Simulation summary

compound, space group, system, functional, remark, result
MoO2, -, "(110) thin film, around 10 angstroms thick, outermost oxygen swapped out for sulfur", HISS, -, WF 5.32 eV
ordered NbWS1.5Se2.5, "Pm, no. 6", "neutral vacant Se site (Vac_Se) (site 3 of 5), pure-element reservoirs, 24-atom supercell", r²SCAN+D3(BJ), -, formation enthalpy 3.42 eV
Li4Ba3Bi4, "C2/m, no. 12", "neutral Li interstitial (Li_i), 33-atom simulation cell", r²SCAN+SOC, -, electronic density of states near the Fermi level (within about 0.4 eV) 0.125 states/eV per atom
ordered ScHf0.75Zr0.25N2, "R-3m, no. 166", "neutral vacant Sc site (Vac_Sc) (site 2 of 2), 32-atom simulation cell", DFT-PBEsol, -, electronic density of states near the Fermi level (within about 0.4 eV) 0.186 states/eV per atom
Mg2RhIn, Cmcm, -, AM05, -, average volume per atom 17.5 Å³ per atom
BaSbAs (010) surface, "P21/m, no. 11", 4.3-Å-thick slab, DFT-PBEsol, -, WF 3.78 eV
LiFeTi2O6, "R3, no. 146", -, MACE-MPA-0 (machine-learned potential), not the ground state, Voigt–Reuss–Hill shear modulus 61.49 GPa; E_VRH 160.2 GPa; elastic constant C11 246.9 GPa; elastic constant C12 106.2 GPa; elastic constant C13 69.06 GPa; elastic constant C33 236.1 GPa
MnBeSe2, "P-4m2, no. 115", -, PBEsol+DMFT, -, maximum dynamically screened moment of a d shell in the paramagnetic state 4.798 Bohr magnetons; largest instantaneous d-shell magnetic moment 4.819 Bohr magnetons